Calculated properties

HSE06 run on monoclinic CuGaAs2Se2 (Cm) finished: calculated band gap = 0.97 eV
r2SCAN+rVV10 run on tetragonal ZrVSbO7 (P42/mmc) finished: calculated band gap = 0.71 eV